* Mg2ZrRh (space group P4mm), neutral Mg vacancy (12-fold site), 32-atom cell: LDA electronic density of states near the Fermi level (within about 0.4 eV) 0.726 states/eV per atom
* ZnIrLa (space group P-62m): PET-OMat-S (machine-learned potential) K_0 92 GPa
* SnZn3Y4 (space group R-3m), (10-10) face, d_slab = 7.3 Å: HSEsol E_vac − E_F 3.38 eV
* SnPb7S8 (space group I4/mmm), In on the Pb site (site 1 of 2), 1 out of 14: HSE06 calculated occupied-unoccupied gap 0.000 eV
* CuAg3F8 (space group R-3m), neutral native Ag interstitial, 24-site supercell: PBEsol (remark: doubtful: the moment doesn't fit the electron count, so bands are partly filled on this k-mesh) calculated maximum gap around the Fermi energy 1.299 eV, calculated occupied-unoccupied gap 0.000 eV
* GaHf3N (space group Cmcm): PET-OMAD-S (machine-learned potential) lowest zone-center optical phonon frequency (negative if imaginary) 78.36 cm⁻¹
* Zr3FeAl3Si2 (space group P-62m), (10-10) surface, 22.8 Å film: HISS calculated band gap 0.00 eV
* 1T-TaS2 (space group P-3m1), Pb substituting for Ta, 25% Pb: LDA electronic density of states near the Fermi level (within about 0.4 eV) 0.310 states/eV per atom
* orthorhombic YbLaO3 (space group Pnma), (100) face, d_slab = 12.0 Å: MACE-MPA-0 (machine-learned potential) surface energy σ 0.71 J m⁻²
* PtCs3O4 (space group I4/mmm), (100) face, d_slab = 13.5 Å: r2SCAN E_vac − E_F 4.19 eV
* RhIrY2 (space group P4/mmm), neutral Ir-on-Rh antisite defect, 32-site supercell: PBEsol electronic density of states near the Fermi level (within about 0.4 eV) 0.422 states/eV per atom
* Ga2Al3InPAs5 (space group Cm): TPSS hole conductivity effective mass (directional harmonic mean) 0.191 mₑ
* AgPd2Mg7 (space group P3m1), (11-20) face, d_slab = 6.9 Å: r2SCAN mean NN distance 2.664 angstrom, separation of the closest pair of atoms 2.540 angstrom
* SnTaSe4 (space group C2/m): rVV10 heat of formation -0.51 eV atom⁻¹
* hexagonal MgB2, As on the Mg site, 1 out of 18: r2SCAN unit cell dimension a 3.067 angstrom, c-axis lattice parameter 3.525 angstrom, average distance from the impurity site to the 12 nearest atoms 2.527 angstrom, ΔV_atom/V_atom 0.327 %
* AlAu4Y5 (space group P4/mmm), (110) face, d_slab = 7.5 Å: HSE06 (remark: doubtful: it includes the strain energy of another functional's geometry) surface energy σ 1.10 J m⁻²
* RuTaO4 (space group I4_1md), (110) face, d_slab = 4.8 Å: HSE06 maximum local spin moment 0.670 μ_B
* ordered Mg0.625Zn0.375O (space group I4/mmm), Cd on the Mg site (site 2 of 2), 1 out of 10: HSE06 calculated maximum gap around the Fermi energy 3.142 eV, calculated occupied-unoccupied gap 3.142 eV
* CsCl-type CoSi, Zn on the Si site, 1 out of 16: PBEsol+DMFT highest long-lived on-site d-electron moment in the paramagnetic (PM) phase 0.273 μ_B, maximum instantaneous local moment of a d shell 1.321 μ_B
* AgGa3Al (space group P63mc), (10-10) surface, 7.7 Å film: PET-MAD-S 1.6 (machine-learned potential) surface energy σ 0.70 J m⁻²
* GaIn2Mg6 (space group P-62m), Cd on the In site, 1 out of 6: revTPSS (remark: doubtful) electronic density of states near the Fermi level (within about 0.4 eV) 0.321 states/eV per atom
* Mo2MgSi2 (space group P4/mbm), neutral vacancy on the Mo sublattice, 30-atom supercell, elemental reference states: PBEsol formation energy E_f 1.95 eV
* HfTiSnS6 (space group Cm): PET-OMat-S+D3(BJ) (machine-learned potential) heat of formation -1.17 eV atom⁻¹
* NbMo4, (010) film, about 9 Å thick ({110} on the underlying cubic axes), with W for the outermost Mo: LDA calculated band gap 0.00 eV